r2SCAN meta-GGA run on an extra K atom in hydrogenated amorphous silicon carbonitride (SiCN:H) with 39% H, charge +1, Fermi level at mid-gap, mean over cells' lowest sites (remark: not checked against measurements; the glass is a bond-switching model; the glass settled further in some cells) finished: solution energy (against bulk K) = -0.76 eV, solution energy (against a free K atom) = -1.60 eV